1. PtAg (space group Pmmn), (010) surface, 4.7 Å film: DFT-r2SCAN (remark: doubtful) γ_surf 1.28 J/m²
2. Hf2RuGe2 (space group P4/mbm), (100) surface, 9.6 Å film: DFT-HSE06 (remark: doubtful: it includes the strain energy of another functional's geometry) γ_surf 2.14 J/m²
3. Sc5TiIn6 (0 0 1) (space group Immm, no. 71), 13.3 Å thick: HISS (remark: doubtful: it includes the strain energy of another functional's geometry) γ_surf 1.10 J/m²
4. MnCoGe (10-10) (space group P63/mmc, no. 194), 3.5 Å thick: PET-OMat-S (machine-learned potential) γ_surf 1.71 J/m²
5. V4Fe5Al (1 0 1) (space group P4/mmm, no. 123), 11.1 Å thick: DFT-PBEsol (remark: doubtful) γ_surf 3.21 J/m²
6. CaYZn4 (1 0 0) (space group Immm, no. 71), 4.4 Å thick: DFT-PBEsol γ_surf 1.06 J/m²
7. NaDySe2 (11-20) (space group R-3m, no. 166), 4.1 Å thick: PBEsol+SOC γ_surf 0.63 J/m²
8. Sc4SiPS2 (space group I-4m2), (100) surface, 10.5 Å film: DFT-r2SCAN γ_surf 0.77 J/m²
9. In2SbBi (1 1 0) (space group I-42d, no. 122), 9.4 Å thick: DFT-HSE06 (remark: doubtful: it includes the strain energy of another functional's geometry) γ_surf 0.34 J/m²
10. La2ScZn (space group P4mm), (110) surface, 7.5 Å film: DFT (LDA) (remark: doubtful: it includes the strain energy of another functional's geometry) γ_surf 0.96 J/m²
11. Rh2Pt (1 0 0) (space group Pnma, no. 62), 8.1 Å thick: DFT-r2SCAN γ_surf 2.48 J/m²
12. Hf5Fe4Al (1 1 0) (space group P4/mmm, no. 123), 8.8 Å thick: DFT-r2SCAN (remark: doubtful) γ_surf 2.06 J/m²
13. wurtzite aluminium phosphide (11-20), 15.4 Å thick: revTPSS (remark: doubtful: it includes the strain energy of another functional's geometry) γ_surf 0.84 J/m²
14. tellurium (3 1 1) (space group Pm-3m, no. 221), 9.5 Å thick: WC (remark: doubtful: it includes the strain energy of another functional's geometry) γ_surf 0.34 J/m²
15. TiMo (0 1 0) (space group Pmmn, no. 59), 4.4 Å thick: DFT-HSE06 (remark: doubtful: it includes the strain energy of another functional's geometry) γ_surf 2.54 J/m²
16. Mg2CuAl (0001) (space group P63/mmc, no. 194), 12.6 Å thick: DFT-r2SCAN γ_surf 0.82 J/m²